First-principles data

1. beta-GaSe (P63/mmc, no. 194): optB88-vdW ρ 4.84 g/cm³, energy above the convex hull of competing phases -68 meV atom⁻¹ [experiment: density 5.03 g/cm³ (hexagonal)]
2. Al5Cu2Y (Immm, no. 71), pair: Al Cu: PET-MAD, in a cluster expansion on structures that the potential relaxed and DFT didn't (remark: or higher) onset temperature of the fully disordered phase (ML-potential cluster expansion) 4000 K
3. TbPt2In (P63/mmc): r2SCAN meta-GGA G 41 GPa, Young's modulus (Y) 113 GPa
4. antifluorite Ca2Ge, (111) surface plane: r2SCAN+rVV10 specific surface energy 0.62 J/m²
5. K2NiF4-type PbBa2O4, (101) surface plane: r2SCAN+rVV10 specific surface energy 1.01 J/m²
6. Bi2Sr5O2 (Ima2, no. 46): HSE06 hybrid DFT magnetization M 0.00 μ_B/atom
7. CoMnGe (P63mc, no. 186): r2SCAN meta-GGA ρ 8.05 g/cm³, energy above the convex hull of competing phases 66 meV atom⁻¹, cohesive energy of the solid 4.12 eV per atom, density of states at the Fermi level 0.35 per eV per atom
8. Ni2Sc6Ge (Immm, no. 71), (100) surface plane, NSP calculation: r2SCAN meta-GGA specific surface energy 1.44 J/m²
9. AuRuTe4 (P2/m), no spin: r2SCAN meta-GGA ρ 8.24 g/cm³, cohesive energy of the solid 3.32 eV per atom, density of states at the Fermi level 0.403 per eV per atom
10. Zn2LiRbO3 (P42/mnm, no. 136): HSE06 hybrid DFT theoretical smallest direct gap 3.71 eV, theoretical band gap with SOC 3.70 eV
11. MgZn7O8 (P3m1), Pb on Mg's site: r2SCAN, against HSE06's band edges defect donor level below the conduction band edge 1.32 eV, deepest defect transition level, from the nearer of the VBM and CBM 1.32 eV
12. Cu2ZnSiTe2Se2 (C2), (100) surface: r2SCAN+rVV10 (remark: about 0.5 eV more on a face of like energy) semilocal electron affinity χ = E_vac − E_C 3.82 eV, semilocal IP 4.56 eV